First-principles data

(0001) surface of α-quartz SiO2 bearing 9.7 geminal silanols per nm², band of the rock of CH3 bonded to Si (the 3rd highest in wavenumber of 3 such; one mode per cell) at the reacting site after the step O-H* + SiMe3(NMe2) → O-SiMe3* + HNMe2, cell covering 1.4 square nanometres | rev-vdW-DF2 (remark: such values missed their lab check in r2SCAN+rVV10; the product may have lower forms) | ν̃_harm 661 1/cm
NH2/H-terminated Si(100)-(2×1) (one of each per dimer, all NH2 on the same side of the dimer row), band of the bend of SiH bonded to three Si (6 modes per cell) at the reacting site after the step N-H* + HfCl4 → N-HfCl3* + HCl, cell covering 1.2 square nanometres | rev-vdW-DF2 (remark: the product may have lower forms) | intensity-weighted band center in the harmonic approximation 595 1/cm